Ti2TaMoNb2C6 (C2, #5), biaxial ε∥ = -0.5%, (001) plane | r2SCAN | N(E) within ~0.4 eV of EF: 0.323 states/eV per atom | E_strained − E_unstrained: 1.063 meV atom⁻¹ | mean in-plane stress (negative in compression): -3.224 GPa
ordered Ta0.5Nb0.5WC (Pm, #6) | SG4 | N(E) within ~0.4 eV of EF: 0.380 states/eV per atom